DFT results

Pd3Cu12Au in P4/mmm by r2SCAN => electronic density of states at the Fermi level N(EF) 0.32 per eV per atom
Ti3Sb in Pmmn by r2SCAN => electronic density of states at the Fermi level N(EF) 0.77 per eV per atom